{"formula": "Li3Rh2In3", "sg": "R3m", "xc": "r2SCAN", "density [g/cm³]": 7.28, "energy above competing phases [meV/atom]": -16, "cohesive energy [eV/atom]": 3.32, "states at Fermi level [per eV per atom]": 0.40}